DFT results

We ran PBE with spin-orbit coupling, self-consistent on KCrF$_4$ (space group P4/mbm) and found that its anisotropy constant K from self-consistent PBE calculations is -0.13 MJ/m³ and its anisotropy energy per magnetic atom calculated self-consistently with PBE is -0.068 meV.